formula & system & theory & remark & harmonic wavenumber (64-site cell, one k-point) [cm-1] \\
\hline
zinc-blende SiGe & C–vacancy complex (C$_\text{Si}$–V$_\text{Si}$), an ordered alloy, charge -1, Cs symmetry, local vibrational mode: the highest of 3 & PBEsol at r2SCAN's lattice & the ground state's spin is unsure; the cell may be too small & 522 \\